Calculated properties

At the r2SCAN meta-GGA level, Y₂PdPt₃In₂ [P3m1] shows an interband ε2 (3 eV) of 9.5 and an interband ε2 (5 eV) of 8.7.
According to r2SCAN meta-GGA, Ba2Rh4InSn [P-3m1] has an interband ε2 (3 eV) of 14 and an interband ε2 (5 eV) of 3.0.
At the r2SCAN meta-GGA level, YSc₂ZrN₄ [P2/m] shows an interband ε2 (0.5 eV) of 0.28, an interband ε2 (0.75 eV) of 0.12, an interband ε2 (1 eV) of 2.5, an interband ε2 (1.25 eV) of 0.67, an interband ε2 (1.5 eV) of 0.30 and an interband ε2 (2 eV) of 0.13.
At the r2SCAN meta-GGA level, Sc₂TaN₃ [Pnma] shows an interband ε2 (0.5 eV) of 34, an interband ε2 (0.75 eV) of 33, an interband ε2 (1 eV) of 23, an interband ε2 (1.25 eV) of 9.7, an interband ε2 (1.5 eV) of 5.1 and an interband ε2 (2 eV) of 2.1.
According to r2SCAN meta-GGA, Ir [R3̄m] has an interband ε2 (0.5 eV) of 48, an interband ε2 (0.75 eV) of 52, an interband ε2 (1 eV) of 47, an interband ε2 (1.25 eV) of 44, an interband ε2 (1.5 eV) of 47 and an interband ε2 (2 eV) of 36.
At the r2SCAN meta-GGA level, Ba₂RhZn [P2₁/m] shows an interband ε2 (3 eV) of 9.5 and an interband ε2 (5 eV) of 2.5.
At the r2SCAN meta-GGA level, Ni₅Al₂Ge [I4/mmm] shows an interband ε2 (3 eV) of 8.2 and an interband ε2 (5 eV) of 12.
At the r2SCAN meta-GGA level, Ba3Ag9Zn2 [Immm] shows an interband ε2 (0.5 eV) of 77, an interband ε2 (0.75 eV) of 42, an interband ε2 (1 eV) of 33, an interband ε2 (1.25 eV) of 27, an interband ε2 (1.5 eV) of 18 and an interband ε2 (2 eV) of 11.
At the r2SCAN meta-GGA level, MgZrCu [I4mm] shows an interband ε2 (0.5 eV) of 40, an interband ε2 (0.75 eV) of 30, an interband ε2 (1 eV) of 26, an interband ε2 (1.25 eV) of 18, an interband ε2 (1.5 eV) of 15 and an interband ε2 (2 eV) of 13.
According to r2SCAN meta-GGA, Zr2CN [P4/mmm] has an interband ε2 (0.5 eV) of 23, an interband ε2 (0.75 eV) of 17, an interband ε2 (1 eV) of 11, an interband ε2 (1.25 eV) of 6.2, an interband ε2 (1.5 eV) of 4.2 and an interband ε2 (2 eV) of 3.5.
At the r2SCAN meta-GGA level, ScNi₂B₄ [Immm] shows an interband ε2 (3 eV) of 13 and an interband ε2 (5 eV) of 9.1.
At the r2SCAN meta-GGA level, Pd6Te [R-3m] shows an interband ε2 (3 eV) of 9.8 and an interband ε2 (5 eV) of 5.5.
At the r2SCAN meta-GGA level, LiEu₂ [I4/mmm] shows an interband ε2 (3 eV) of 4.5 and an interband ε2 (5 eV) of 1.9.
At the r2SCAN meta-GGA level, LuPtAs [P63/mmc] shows an interband ε2 (3 eV) of 13 and an interband ε2 (5 eV) of 8.7.
According to r2SCAN meta-GGA, Mg₈Ir₂In [C2/m] has an interband ε2 (3 eV) of 9.1 and an interband ε2 (5 eV) of 3.2.
According to r2SCAN meta-GGA, ScNbH₄ [P4/mmm] has an interband ε2 (3 eV) of 9.3 and an interband ε2 (5 eV) of 5.1.